DFT results

With r2SCAN+D4, we obtain for In₃AlAs₃Bi in #38 a lowest q = 0 optical phonon frequency ν_opt (minus sign if imaginary) of 15.05 cm^-1. With GGA-PBE, we obtain for SrGeO₃ (strontium germanate) in #155 (pressurized to 5 GPa) a lowest q = 0 optical phonon frequency ν_opt (minus sign if imaginary) of -49.43 cm^-1. With PBE+D3(BJ), we obtain for Sb2Se2Te in R3m (+1.5% biaxial strain in the (0001) plane) a lowest q = 0 optical phonon frequency ν_opt (minus sign if imaginary) of 50.42 cm^-1. Calculations on 3C-SiC in F-43m (-2% biaxial strain in the (001) plane) with EDIP (force field) yield a lowest q = 0 optical phonon frequency ν_opt (minus sign if imaginary) of 1056 cm^-1. Calculations on 4H-germanium in #194 (ε_biax = +1.5% in the (101̄0) plane) with MACE-MPA-0 (machine-learned potential) yield a lowest q = 0 optical phonon frequency ν_opt (minus sign if imaginary) of 57.05 cm^-1. With LDA, we obtain for SnSb₂Se₂Te₂ in #166 a lowest q = 0 optical phonon frequency ν_opt (minus sign if imaginary) of 37.24 cm^-1. Calculations on PtZrS₄ in #10 with MACE-MPA-0+D3(BJ) (machine-learned potential) yield a lowest q = 0 optical phonon frequency ν_opt (minus sign if imaginary) of -58.85 cm^-1. Calculations on a freestanding sheet of ScTeCl (under an in-plane biaxial strain of +2%) with GGA-PBEsol yield a lowest q = 0 optical phonon frequency ν_opt (minus sign if imaginary) of 123.9 cm^-1.